r²SCAN+rVV10 predicts that hexagonal CsK₄AgP₂ (cesium potassium silver phosphide) [P6₃/mmc] has an electric field gradient Vzz at Cs of 4.47 ×10²¹ V/m², a (Vxx − Vyy)/Vzz at the Cs site of 0.00, a Cs quadrupolar coupling constant CQ (absolute value) of 0.370 MHz, a highest ν_NQR(Cs) of 0.079 MHz, an electric field gradient Vzz at Ag of -27.1 ×10²¹ V/m² and a (Vxx − Vyy)/Vzz at the Ag site of 0.00.
r²SCAN+rVV10 predicts that SrCa2Te3 [P-3m1] has a calculated direct gap Eg^dir of 2.89 eV and a calculated band gap with SOC of 1.65 eV.
r2SCAN meta-GGA gives trigonal Rb₂MgMnH₆ (rubidium magnesium manganese hydride) [P-3m1] a net spin moment of 0.00 Bohr magnetons per atom.
r²SCAN+rVV10 gives orthorhombic La₄GeSe₂S [Imma] an ε2^inter(0.5 eV) of 11, an ε2^inter(0.75 eV) of 4.7, an ε2^inter(1 eV) of 2.5, an ε2^inter(1.25 eV) of 2.9, an ε2^inter(1.5 eV) of 4.8 and an ε2^inter(2 eV) of 6.3.